DFT results

## triclinic C₁₄H₁₀N₂O₆V [P1̄]
r2SCAN+rVV10 results
VB effective density of states at room temperature: 6.4e+20 cm^-3
energy offset ΔE to the next same-spin valence band: 0.00 eV
E_VBM − E_VBM(opposite spin): 1.10 eV

## tetragonal Cu₂Ge₄TaZr [P4mm]
r2SCAN meta-GGA results
bulk modulus K: 143 GPa

## rhombohedral CrRh₉VW [R3m]
r2SCAN meta-GGA results
product of resistivity and electron mean free path along the least favourable axis: 17.5 ×10⁻¹⁶ Ω m²
transport spin polarization Pt: 0.0 %

## Sr4Bi2N [Cmmm]
r2SCAN+rVV10 results
Bi 6s electron count per atom (filled states): 1.8
occupied Bi 6s band centre relative to EF: -9.90 eV
Bi 6p electron count per atom (filled states): 4.6
occupied Bi 6p band centre relative to EF: -1.31 eV
N 2p electron count per atom (filled states): 4.8
occupied N 2p band centre relative to EF: -1.16 eV

## orthorhombic Cu₃Mg₂Pd₃ [Pmmm]
r2SCAN meta-GGA results
Pd-4d N(EF) per eV per Pd atom: 0.14
Cu-3d N(EF) per eV per Cu atom: 0.048

## orthorhombic Ir₅TaTi₆ [Immm]
r2SCAN meta-GGA results
Ti 3d electron count per atom (filled states): 2.8
occupied Ti 3d band centre relative to EF: -2.85 eV
Ta 5d electron count per atom (filled states): 4.4
occupied Ta 5d band centre relative to EF: -1.97 eV
Ir 5d electron count per atom (filled states): 8.0
occupied Ir 5d band centre relative to EF: -3.89 eV

## RbTl2InCl4 [P2/m]
r2SCAN+rVV10 results
Rb 4p electron count per atom (filled states): 6.0
barycentre of the filled part of the Rb 4p band referenced to the valence band edge Ev: -10.23 eV
Tl 6s electron count per atom (filled states): 1.9
barycentre of the filled part of the Tl 6s band referenced to the valence band edge Ev: -4.13 eV
Tl 6p electron count per atom (filled states): 0.7
In 5s electron count per atom (filled states): 1.9

## orthorhombic AgCa [Pnma]
r2SCAN meta-GGA results
imaginary dielectric function ε2 (interband only) at 3 eV: 2.8
imaginary dielectric function ε2 (interband only) at 5 eV: 2.7

## tetragonal Mo₄TiV [P4/mmm]
r2SCAN meta-GGA results
heat of formation: -0.13 eV/atom

## PdTe [Fm-3m]
r2SCAN meta-GGA results
rigidity modulus: 26.0 GPa
Young's modulus E: 71.9 GPa
ν: 0.38
theoretical density: 9.00 g/cm^3
modulus of hydrostatic compression: 102 GPa
universal anisotropy index (5G_V/GR + KV/KR − 6): 8.1
measured: PdTe (kotulskite, nickeline type, P63/mmc): density 9.18 g/cm³

## monoclinic Cr₂MnNa₃O₆ [C2/m]
r2SCAN+U results
calculated band-gap energy: 1.43 eV

## monoclinic AgCu₂Ga₈ [C2/m]
r2SCAN meta-GGA results
optical dielectric constant (real part, 633 nm): -28
ε2 at 633 nm: 29

## C4H3N2O3PZn [P21/c]
r2SCAN+rVV10 results
CBM effective mass: 21.00 m_0

## tetragonal GeRhSr [P4/nmm]
r2SCAN+rVV10 results
hyperbolic bandwidth: 0.00 eV
average interband ε₂ between 800 and 2500 nm: 19

## trigonal Ag₆F₈Pd [P3̄1m]
r2SCAN meta-GGA results
elastic constant C11: 98.7 GPa
elastic constant C12: 67.2 GPa
elastic constant C13: 52.6 GPa
elastic constant C33: 53.3 GPa
elastic constant C44: 14.0 GPa
elastic constant C15: 3.2 GPa

## orthorhombic DyIS [Pmmn]
r2SCAN+rVV10 results
electron effective mass me* along the a direction: 0.54 m_0
electron m* (∥ b): 1.2 m_0
me*[001]: 1.9 m_0

## FeIr6Ga5 [Immm]
r2SCAN meta-GGA results
logarithmic volume derivative of the magnetic moment: 0.43
modulus of hydrostatic compression: 248 GPa

## Ba2Ir4Sn5 [Cmcm]
r2SCAN meta-GGA results
Sn 5p electron count per atom (filled states): 2.9
barycentre of the filled part of the Sn 5p band referenced to the valence band edge Ev: -3.31 eV

## CuZn2Ga6 [R3]
r2SCAN meta-GGA results
main component Vzz of the EFG tensor at Cu: -0.62 ×10²¹ V/m²
electric field gradient asymmetry η at the copper nucleus: 0.00
magnitude of e²qQ/h at the Cu site: 3.28 MHz
Cu NQR frequency ν_NQR (highest line): 1.64 MHz

## Sc5PtAl4 [P4/mmm]
r2SCAN meta-GGA results
imaginary dielectric function ε2 (interband only) at 0.5 eV: 27
imaginary dielectric function ε2 (interband only) at 0.75 eV: 27
imaginary dielectric function ε2 (interband only) at 1 eV: 24
imaginary dielectric function ε2 (interband only) at 1.25 eV: 25
imaginary dielectric function ε2 (interband only) at 1.5 eV: 35
imaginary dielectric function ε2 (interband only) at 2 eV: 26

## PtGa2Cl8 [C2/m]
r2SCAN+SOC results
SOC-induced valence-band spin splitting: 0.00 meV
valence-band spin-splitting coefficient α: 0.00 eV Å
spin splitting ΔCB: 0.00 meV
conduction-band spin-splitting constant α: 0.00 eV Å

## tetragonal NpSb (neptunium monoantimonide) [P4/mmm]
r2SCAN+rVV10 results
imaginary dielectric function ε2 (interband only) at 3 eV: 14
imaginary dielectric function ε2 (interband only) at 5 eV: 10

## monoclinic AgCrSe₃Sr [P2₁/m]
r2SCAN meta-GGA results
magnetization M: 0.50 μB per atom

## hexagonal Cu₄Si₂Zr₃ [P6̄2m]
r2SCAN meta-GGA results
imaginary dielectric function ε2 (interband only) at 0.5 eV: 41
imaginary dielectric function ε2 (interband only) at 0.75 eV: 28
imaginary dielectric function ε2 (interband only) at 1 eV: 26
imaginary dielectric function ε2 (interband only) at 1.25 eV: 24
imaginary dielectric function ε2 (interband only) at 1.5 eV: 24
imaginary dielectric function ε2 (interband only) at 2 eV: 23

## Hf4CoNiAs2 [Pm]
r2SCAN meta-GGA results
plasma frequency ωp: 2.52 eV
rms band velocity at the Fermi level: 3.07 ×10⁵ m/s
electrical resistivity times electron MFP: 25.4 ×10⁻¹⁶ Ω m²
plasma frequency along the direction where it is lowest: 2.17 eV
maximum plasma frequency: 2.97 eV
ρ0λ along the best axis: 19.2 ×10⁻¹⁶ Ω m²

## orthorhombic Cu₄Sn₄Tm₃ [Immm]
r2SCAN meta-GGA results
Sn 5p electron count per atom (filled states): 3.2
occupied Sn 5p band centre relative to EF: -2.94 eV

## tetragonal CaCu₂Ga₂ [I4/mmm]
r2SCAN meta-GGA results
remark: metallic, and in good metals electrons carry most of the heat
bulk-to-shear modulus ratio: 2.34
longitudinal sound velocity vL: 4.59 km s⁻¹
transverse acoustic velocity: 2.39 km s⁻¹
Debye velocity: 2.68 km s⁻¹
θD: 307 K
minimum lattice thermal conductivity: 0.77 W m⁻¹ K⁻¹

## tetragonal BaCa₂PdSr [P4/mmm]
r2SCAN meta-GGA results
plasma frequency ωp: 2.84 eV
rms band velocity at the Fermi level: 4.34 ×10⁵ m/s
electrical resistivity times electron MFP: 27.9 ×10⁻¹⁶ Ω m²
plasma frequency along the direction where it is lowest: 2.73 eV
maximum plasma frequency: 2.89 eV
ρ0λ along the best axis: 27.7 ×10⁻¹⁶ Ω m²

## cubic Ga₃LaRu [Pm3̄m]
r2SCAN meta-GGA results
La 5d electron count per atom (filled states): 2.4
occupied La 5d band centre relative to EF: -2.44 eV
La 4f electron count per atom (filled states): 0.2
occupied La 4f band centre relative to EF: -1.32 eV
Ru 4d electron count per atom (filled states): 7.4
occupied Ru 4d band centre relative to EF: -1.77 eV

## V5W2Mo4 [C2/m]
r2SCAN meta-GGA results
heat of formation: -0.09 eV/atom

## RbCe2S6 [Immm]
r2SCAN+rVV10 results
Ce-5d N(EF) per eV per Ce atom: 0.040
Ce-4f N(EF) per eV per Ce atom: 2.25
S-3p N(EF) per eV per S atom: 0.013

## rhombohedral AgBiCl₆Li₂ [R3]
r2SCAN meta-GGA results
calculated smallest direct gap: 3.65 eV
calculated Eg^SOC: 2.62 eV